Calculated properties

tetragonal LiAgGa2Te4 (space group #82), Ag-site Mn (Mn_Ag), 1-in-4 replacement by PBEsol -> total magnetization of the cell 4.074 μ_B, largest atomic spin magnetic moment 3.680 μ_B